First-principles data

Compound; Symmetry; Theory; Computed energy band gap [eV]
KHf₂(PO₄)₃; #167; hybrid DFT (HSE06); 7.03
MgWRu2; P4/mmm; DFT (r2SCAN); 0.00
K₂PaOsO₆; #225; hybrid DFT (HSE06); 1.64
PdSb2O6; P321; hybrid DFT (HSE06); 0.18